GaN, Fe_Ga–Be_Ga complex, charge 0, spin 3, about C1 symmetry, nucleus: Ga with 4 N at 1.94 to 1.96 Å, 3.22 Å from the atom with the most spin by hybrid DFT (HSE06) (remark: a state with opposed spins is lower; not HSE06's ground state) → e²qQ/h for ⁶⁹Ga 2.23 MHz, EFG asymmetry parameter η 0.55, Voronoi spin population of the atom 0.009 electrons, spin-up minus spin-down s occupation in the atom's PAW sphere 0.002 electrons, spin-up minus spin-down p occupation in the atom's PAW sphere 0.005 electrons, d-orbital spin population in the atom's PAW sphere 0.004 electrons